Computed values

With HSE06 hybrid DFT, we obtain for O vacancy in rhombohedral LaOF (space group R-3m) (remark: further charges may be stable) a (+2/+1) thermodynamic transition level above the valence band edge of 3.63 eV, a (+2/+1) thermodynamic transition level below the conduction band edge of 2.22 eV, a (+1/0) thermodynamic transition level above the valence band edge of 4.62 eV and a (+1/0) thermodynamic transition level below the conduction band edge of 1.23 eV.
Calculations on a tellurium-on-zinc antisite in ordered Hg0.5Zn0.5Te (space group No. 115) with DD-RSH-CAM (remark: further charges may be stable) yield a (+2/+1) thermodynamic transition level above the valence band edge of 0.11 eV, a (+2/+1) thermodynamic transition level below the conduction band edge of 1.15 eV, a (+1/0) thermodynamic transition level above the valence band edge of 0.32 eV and a (+1/0) thermodynamic transition level below the conduction band edge of 0.93 eV.
Calculations on an antimony-for-germanium substitution in K3Ge(OH)S3·H2O (space group No. 2) with DD-RSH-CAM yield a (+1/−1) thermodynamic transition level above the valence band edge of 3.66 eV and a (+1/−1) thermodynamic transition level below the conduction band edge of 2.19 eV.
Calculations on a tantalum-on-indium antisite in TaInSr2O6 (space group No. 12) with HSE06 hybrid DFT (remark: further charges may be stable) yield a (+2/+1) thermodynamic transition level above the valence band edge of 4.84 eV, a (+2/+1) thermodynamic transition level below the conduction band edge of 0.89 eV, a (+1/0) thermodynamic transition level above the valence band edge of 5.16 eV, a (+1/0) thermodynamic transition level below the conduction band edge of 0.57 eV, a (0/−1) thermodynamic transition level above the valence band edge of 5.21 eV and a (0/−1) thermodynamic transition level below the conduction band edge of 0.51 eV.
With r²SCAN with HSE06 band edges, we obtain for a cobalt-for-calcium substitution in Au2CaO4 (space group No. 88) a (+1/0) thermodynamic transition level above the valence band edge of 1.07 eV and a (+1/0) thermodynamic transition level below the conduction band edge of 2.28 eV.
Calculations on a fluorine-for-sulfur substitution in Cd2HgSeS2 (space group No. 36) with HSE06 hybrid DFT yield a (+1/0) thermodynamic transition level above the valence band edge of 1.38 eV and a (+1/0) thermodynamic transition level below the conduction band edge of 0.01 eV.
With HSE06 hybrid DFT, we obtain for C on O's site in PbB4O7 (space group Pmn21) (site 4b at 0.22 0.87 0.32) (remark: further charges may be stable) a (+4/+2) thermodynamic transition level above the valence band edge of 1.33 eV, a (+4/+2) thermodynamic transition level below the conduction band edge of 4.30 eV, a (+2/0) thermodynamic transition level above the valence band edge of 1.79 eV, a (+2/0) thermodynamic transition level below the conduction band edge of 3.84 eV, a (0/−1) thermodynamic transition level above the valence band edge of 1.97 eV and a (0/−1) thermodynamic transition level below the conduction band edge of 3.65 eV.
Calculations on the zirconium-silicon pair (Zr_{Hf}–Si_{Hf}) in monoclinic hafnia (space group No. 14) with PBE0 yield a (+1/0) thermodynamic transition level above the valence band edge of 1.08 eV and a (0/−1) thermodynamic transition level above the valence band edge of 5.11 eV.
With HSE06 hybrid DFT, we obtain for an aluminum-for-zinc substitution in RhZnF5 (space group No. 15) (remark: further charges may be stable) a (+1/0) thermodynamic transition level above the valence band edge of 2.43 eV and a (+1/0) thermodynamic transition level below the conduction band edge of 0.80 eV.
Calculations on a nickel-for-zinc substitution in ordered Hg0.5Zn0.5S (space group No. 115) with r²SCAN with HSE06 band edges (remark: further charges may be stable) yield a (+1/0) thermodynamic transition level above the valence band edge of 0.33 eV and a (+1/0) thermodynamic transition level below the conduction band edge of 1.21 eV.
With HSE06 hybrid DFT, we obtain for Cu on Ga's site in wurtzite GaN (space group P63mc) a (+1/0) thermodynamic transition level above the valence band edge of 0.40 eV, a (+1/0) thermodynamic transition level below the conduction band edge of 2.79 eV, a (0/−1) thermodynamic transition level above the valence band edge of 1.12 eV, a (0/−1) thermodynamic transition level below the conduction band edge of 2.08 eV, a (−1/−2) thermodynamic transition level above the valence band edge of 2.84 eV and a (−1/−2) thermodynamic transition level below the conduction band edge of 0.36 eV.
Calculations on a lithium-for-cadmium substitution in SnCdF6 (space group No. 148) with r²SCAN with HSE06 band edges (remark: further charges may be stable) yield a (0/−1) thermodynamic transition level above the valence band edge of 2.54 eV and a (0/−1) thermodynamic transition level below the conduction band edge of 3.71 eV.